DFT results

HSE06 hybrid DFT gives interstitial Ir (Ir_i) in GaAs (charge state +2, total spin 1/2, point group approx. Cs) a net spin on all the As atoms of 0.35 electrons, a net spin on all the Ga atoms of 0.16 electrons and a net spin on all the Ir atoms of 0.48 electrons.